First-principles data

a slab model of the monoclinic Hf₀.₅Zr₀.₅O₂ (011) surface (P21/c, free-standing, 5 cation layers) (Hf planes alternating with Zr planes, no capping or adsorbates) was studied in one-shot HSE06 on r2SCAN+rVV10 orbitals and geometries (remark: not checked against measurements; the k-mesh can miss a band edge), where its electron affinity (from the bulk band edge, face with the higher vacuum level) equals 2.03 eV and its electron affinity (from the bulk band edge, face with the lower vacuum level) equals 1.64 eV. Within DD-r2SCAN, the Hᵢ-N_O complex in monoclinic HfO₂ (P2₁/c, no. 14) (at the O site with 3 Hf neighbors (average distance 2.08 Å), spin moment 1 μB in the +3 charge state and 0 μB in the +2 charge state, with the +3 charge state in a metastable structure) (remark: it has rearranged away from the named sites; one charge is never the lowest (negative U); the pair isn't bound at some charges) is found to have a mass-weighted displacement ΔQ between the charge states (+3/+2) of 2.71 amu^½ Å and a largest displacement of an atom between the charge states (+3/+2) of 0.18 Å. The Re_Sc defect in Al₇N₈Sc (Cm, no. 8) (ordered alloy) was studied in r2SCAN with HSE06 band edges (remark: spin-orbit coupling matters here, and is left out; less sure for a partly filled d or f shell; an unsure finite-size correction; the host's gap may be too narrow), where its transition level above valence band (+3/+2) equals 0.99 eV and its transition level below conduction band (+3/+2) equals 4.35 eV. Within scalar-relativistic LDA, a pair of neutral Ca and Pb atoms in vacuum (lowest-energy state found, zero impact parameter, as a function of c.m. collision energy) (remark: not checked against measurements) is found to have a distance of closest approach (at 300 eV) of 0.891 Å, a distance of closest approach (at 1000 eV) of 0.644 Å and a distance of closest approach (at 3000 eV) of 0.4534 Å. Within RPBE-D3//r2SCAN+rVV10, MoOCl4 adsorbed on dried amorphous SiO2, with strained, exposed Si and 1.4 free OH per nm² (coverage 0.69 per nm², intact) (remark: the same calculation in r2SCAN+rVV10 missed its lab check; one small patch, and a learned potential made the glass; the surface is metastable, as it has a lower form; at best metastable, as a reacted form is lower in r2SCAN+rVV10) is found to have an adsorption energy (negative if bound) of -0.64 eV. Within HSE06 on r2SCAN geometries, an O atom (neighbours Ga at 1.84 Å (which has 4 O), Ga at 1.90 Å (4 O), In at 2.11 Å (4 O); 2.3 Å from the defect) at an O vacancy (charge +2; the missing O was bonded to 1 In and 2 Ga; nearest metals In at 2.5 Å, Ga at 2.6 Å, Ga at 2.8 Å, Zn at 3.3 Å and Zn at 3.3 Å) in low-density a-InGaZnO₄ model with ρ = 4.75 g·cm⁻³ (remark: such values missed their lab check; a learned potential made the glass) is found to have a quadrupole coupling C_Q of ¹⁷O of 6.46 MHz and a field-gradient asymmetry η of 0.20. substitutional Cl on the O site in amorphous In-Ga-O (In:Ga = 3:1) (4-fold O site, pre-defect In–O distances 2.15/2.16/2.17/2.21 Å) was studied in r2SCAN (remark: a learned potential made the glass; not checked against measurements; one site in one model), where its reaction energy of filling the O vacancy (negative if favourable) (from ½Cl2, charge 0 when empty and +1 when filled, Fermi level at the conduction band minimum) equals -1.78 eV and its reaction energy of filling the O vacancy (negative if favourable) (from ½Cl2, charge +2 when empty and +1 when filled, Fermi level at the conduction band minimum) equals -1.44 eV. Within r2SCAN+rVV10 on rescaled rev-vdW-DF2 geometries, the Mo₃Si(110) slab with one Ag atom substituted at the Mo site 0.6 Å below its Si-terminated surface (remark: the same calculation in rev-vdW-DF2 missed its lab check on pure metals) is found to have a substitution energy (Ag taken from solid Ag, Mo returned to solid Mo) of 0.96 eV and a segregation energy (from the like site 4.1 Å deep, negative if this site is favored) of -2.01 eV. The Hᵢ-B_C complex in zinc-blende CSi (lowest-energy configuration for each charge state) was studied in DD-r2SCAN (remark: not checked against measurements), where its transition level above valence band (+1/0) equals 0.17 eV, its pressure coefficient of the transition level's height above the valence band (+1/0) equals 1 meV/GPa and its pressure coefficient of the transition level's depth below the conduction band (+1/0) equals -3 meV/GPa. a pair of neutral Sb and Te atoms in vacuum (lowest-energy state found, zero impact parameter, as a function of c.m. collision energy) was studied in scalar-relativistic CCSD(T) (remark: not checked against measurements), where its distance of closest approach (at 1 eV) equals 2.064 Å, its distance of closest approach (at 3 eV) equals 1.979 Å, its distance of closest approach (at 10 eV) equals 1.803 Å, its distance of closest approach (at 30 eV) equals 1.566 Å, its distance of closest approach (at 100 eV) equals 1.266 Å and its distance of closest approach (at 300 eV) equals 1.009 Å. Within HSE06, S on Si's site in diamond cubic Si (Fd-3m) (in its lowest form at each charge) is found to have an isotropic principal value of the elastic dipole (positive if it expands the crystal) (charge 0) of -0.8 eV. An O atom (bonded to 2 In and 1 Ga; to 3 In without the defect; 2.41 Å from the defect) at an O vacancy holding two H (charge 0; as two H on metals; the missing O was bonded to 4 In; nearest metals In at 2.1 Å, In at 2.2 Å, In at 2.6 Å, In at 2.6 Å and In at 3.5 Å) in a-InGaO (In:Ga = 2:1) was studied in LAK on r2SCAN geometries (remark: such values missed their lab check; a learned potential made the glass), where its quadrupole coupling C_Q of ¹⁷O equals 6.18 MHz. AsCdPd₅ (P4/mmm, no. 123) (at the r2SCAN equilibrium geometry) was studied in PBEsol, where its ballistic conductance per area (across the (001) plane) equals 0.563 ×10¹⁵ S/m², its ballistic conductance per area (across the (100) plane) equals 0.443 ×10¹⁵ S/m², its ballistic conductance per area (across the (110) plane) equals 0.488 ×10¹⁵ S/m², its ballistic conductance per area (across the (101) plane) equals 0.498 ×10¹⁵ S/m² and its ballistic conductance per area (across the (111) plane) equals 0.499 ×10¹⁵ S/m². gaseous CrF2 was studied in PBE0-D3(BJ), where its Cr-F distance (centre to ligand) equals 1.765 Å, its intrinsic atomic orbital charge on the central Cr equals 1.25 e and its Bader charge on the central Cr equals 1.42 e. Rh(111) under a methylated silica monolayer that faces it with 2 metal-bound oxygens and 2 hydroxyl groups per Si8O12 cell (low-k insulator, modelled) was studied in rev-vdW-DF2 (remark: not checked against measurements; an idealized interface), where its energy gained as the hydroxylated monolayer bonds to the metal and releases H2 (positive if favorable) equals 0.225 J/m². The model's only O atom bonded to two Si and one Hf in the amorphous SiO2 on the channel's upper face in a stack of La-doped HfO2/SiO2 on Si(001) was studied in PBEsol on HSE06 geometries (remark: atoms' shifts narrowly missed their lab check; one small model of the interface), where its initial-state O 1s binding-energy shift (relative to the mean line inside the amorphous SiO2 on the channel's upper face) equals 0.28 eV. the gas-phase encounter complex of SiCl₃(CH₂CH₂CH₃) and Si(NH₂)₃ leading to SiCl₂(CH₂CH₂CH₃) and SiCl(NH₂)₃ (doublet; second reactant: a molecular model of a K centre, which is a threefold Si with an unpaired electron; surface modeled: silicon nitride) was studied in r2SCAN-D4//ωB97X-D3(BJ) (remark: not checked against measurements), where its enthalpy at 298 K relative to the separated reactants equals -19.4 kJ/mol. the reaction N2* → 2 N* on Si-terminated MnP-type RhSi(011) (axes b < a < c) was studied in harmonic transition-state theory on optB88-vdW//rev-vdW-DF2 (remark: the same calculation in rev-vdW-DF2 missed its lab check on barriers; a much lower path may exist), where its log10 of the forward rate constant in s⁻¹ (200 °C) equals -22.4, its log10 of the forward rate constant in s⁻¹ (300 °C) equals -16.9, its log10 of the forward rate constant in s⁻¹ (400 °C) equals -13.0, its log10 of the backward rate constant in s⁻¹ (300 °C, per site at unit coverages) equals -0.8 and its log10 of the reaction probability per collision from the gas (300 °C) equals -28.8. the gas-phase reaction AsH2Br → AsH + HBr was studied in ωB97M(2)//PBE0-D3(BJ) (remark: not checked against measurements), where its reaction enthalpy at 298 K equals 186.4 kJ/mol. Within r2SCAN+rVV10, polar o-Hf₀.₅Zr₀.₅O₂ with 3.12% of the cations replaced by Te (fully relaxed (zero stress), one Zr₁₆Hf₁₅TeO₆₄ SQS realization, single ferroelectric domain, Voigt axes 1 ∥ long lattice vector and 3 ∥ P counted from fluorite) is found to have a clamped-ion piezoelectric constant e33 of 0.65 C/m², an internal-strain part of the piezoelectric constant e33 of -1.98 C/m² and a clamped-ion elastic constant C33 of 432 GPa. Within r2SCAN molecular dynamics, the recoil ejection of OH from the surface of Si0.5Ge0.5(100), with OH on each dimer's Si and H on its Ge, on alternate sides of the row (kick along the outward normal to the group OH as a whole, which has 1 O-Si bond to the surface and whose O lies 0.57 Å below the highest atom, 1.22 nm² cell at 0 K, one trajectory after a recoil of 5.792 eV) is found to have a greatest force pulling the OH back of 3.88 eV/Å, a rise of the OH at the greatest force of 0.44 Å, an angle of its flight from the normal (as the OH comes clear) of 24 degrees, a kinetic energy of its lateral motion (as the OH comes clear) of 0.09 eV, a kinetic energy of its rotation and vibration (as the OH comes clear) of 0.01 eV and a kinetic energy of the slab (as the OH comes clear) of 0.39 eV. Within scalar-relativistic r2SCAN, a pair of neutral Ti and Br atoms in vacuum (lowest electronic state found, interaction energy divided by the bare nuclear Coulomb repulsion) (remark: not checked against measurements) is found to have a screening function (0.6 Å apart) of 0.0403, a screening function (0.7 Å apart) of 0.0289 and a screening function (0.8 Å apart) of 0.0211. gaseous GeCl2(SMe2) (name: dichloro(dimethyl sulfide)germanium) was studied in binary-encounter-Bethe (BEB) theory on Hartree-Fock orbitals with an ωB97M-V threshold (remark: not checked against measurements), where its peak total electron-impact ionization cross section equals 18.8 Å² and its electron energy at the peak of the ionization cross section equals 67 eV. Within ωB97M-V//ωB97X-D3(BJ), the reaction CF₃OCHF₂(g) + e⁻ → CF₃OCHF⁺(g) + F(g) + 2e⁻ (parent molecule: difluoromethyl trifluoromethyl ether) is found to have a thermochemical threshold energy at 0 K of 13.09 eV. The etch step (*N)2(*NH)Si(OH) + HF(g) + H2O(g) → (*N)2SiF(OH)···*NH2 + H2O(g) (HF adding across the Si-N back bond (to *NH), with H2O as the proton's relay) on β-Si₃N₄(0001) with NH₂ and NH coverages of 6.0 and 6.0 nm⁻² (lateral cell size: 1.50 nm²) was studied in HSE06-D3(BJ)//r2SCAN+rVV10 (remark: not checked against measurements), where its co-adsorption energy of both molecules before reaction (negative if bound) equals -1.23 eV, its reaction energy (from the separated reactants to the separated products) equals 0.74 eV, its reaction energy (from the separated reactants to the separated products, at the best site found) equals 0.53 eV and its reaction energy (from the separated reactants to the adsorbed products, before desorption) equals 0.08 eV. Within scalar-relativistic r2SCAN, an isolated pair of neutral H and Hg atoms (lowest electronic state found, positive if the Hg end is positive) is found to have a dipole moment (0.7 Å apart) of -0.52 D, a dipole moment (0.8 Å apart) of -0.69 D, a dipole moment (0.9 Å apart) of -0.82 D, a dipole moment (1 Å apart) of -0.85 D, a dipole moment (1.1 Å apart) of -0.80 D and a dipole moment (1.2 Å apart) of -0.69 D. the gas-phase insertion TiCpCl3 + SiH2 → Ti(SiH2Cl)CpCl2 was studied in r2SCAN-D4//ωB97X-D3(BJ) (remark: the same calculation in ωB97M-V missed its lab check on transition metals' reaction enthalpies), where its reaction enthalpy at 298 K equals -196.2 kJ/mol. An O atom (bonded to 3 In and 1 Ga; 3.18 Å from the defect) at interstitial H (charge -1; as H on metal; nearest metals In at 1.9 Å, In at 2.1 Å, In at 2.9 Å, In at 3.0 Å and Zn at 3.4 Å) in amorphous In-Ga-Zn oxide (In:Ga:Zn = 4:1:1) was studied in r2SCAN (remark: not checked against measurements; a learned potential made the glass; usually not the lowest form at this charge; without the cell's charged background, about 0.2 eV higher per unit of positive charge; with the core hole its sign may differ), where its initial-state O 1s binding-energy shift (relative to its element's mean in the defect-free film) equals -0.11 eV and its initial-state O 1s binding-energy shift (relative to the same atom without the defect) equals 0.04 eV. Within a mean-field microkinetic model on rev-vdW-DF2 (worse than guessing on published processes), the MoOCl₃/SiH₄ thermal ALD process for Mo on Mo(110) (doses: 10 Pa for 2 s then 100 Pa for 10 s, with 5 s purges) (remark: this model missed its lab check; some by-products' volatility is assumed; saturation is unsure, as dense layers rebuild the surface; by-products leave only because the model's crowding weakens their binding; self-limited growth, with solid SiO2 favoured; growth that counts as self-limited may still rise with the dose) is found to have a net Mo growth per cycle (400 °C) of 8.3 atoms/nm². Si on Mg's site in rutile MgF2 (P42/mnm) (in the growth that favours it most, with chemical potentials relative to the elements of 0 eV for Si and -2.82 eV for Mg) was studied in r2SCAN with HSE06 band edges (remark: an unsure finite-size correction; not checked against measurements), where its formation energy with Fermi level at valence band top (charge +2) equals -9.19 eV and its formation energy with Fermi level in mid gap equals 0.28 eV. Within B2GP-PLYP-D3(BJ)//ωB97X-D3(BJ), the gas-phase dissociative ionization e⁻ + SiCl2(NHtBu) → SiCl(NHtBu)⁺ + Cl + 2 e⁻ (remark: not checked against measurements) is found to have a thermochemical threshold energy at 0 K of 11.04 eV. Within ωB97X-D3(BJ), gaseous MnOCl⁻ (sextet, anion of: chlorooxomanganese) is found to have a harmonic wavenumber (mode 1 of 4 in ascending order) of 113 cm-1, a harmonic wavenumber (mode 2 of 4 in ascending order) of 115 cm-1, a harmonic wavenumber (mode 3 of 4 in ascending order) of 309 cm-1 and a harmonic wavenumber (mode 4 of 4 in ascending order) of 826 cm-1.